First-principles data

Cd4S2SeTe (R3m, No. 160), +0.75% strain applied along the [1-100] axis by r2SCAN0+SOC → theoretical bandgap energy 1.36 eV